Q: What does LDA give for I substituting for Te in tetradymite-type Bi2Te2Se in R-3m (1 in 14)?
A: The calculated gap between filled and empty levels is 0.000 eV.

Task: estimate the MACE-MPA-0 (machine-learned potential) result for anti-K2NiF4-type Sr4Sb2O.
Answer: volume 31.0 Å³ per atom